DFT results

We ran PBEsol on FeV (space group Pm-3m) (-3% biaxial strain in the (001) plane, other dimensions held) (remark: without LO-TO splitting) and found that its highest-frequency Γ mode without LO–TO splitting is 239 cm⁻¹.
When Y3Sb2S (space group P-3m1) is calculated with HSE06, the volume is 26.6 Å^3/atom.
When CaClNSr (space group P-3m1, #164) is calculated with r2SCAN (remark: doubtful), the harmonic average of the effective mass of holes over crystal directions is 4.585 m_0.
When InGa4AlNSb5 (space group Cm) is calculated with PET-OMat-S (machine-learned potential), the lowest optical-branch frequency at the BZ center (negative for an imaginary mode) is 36.63 cm⁻¹.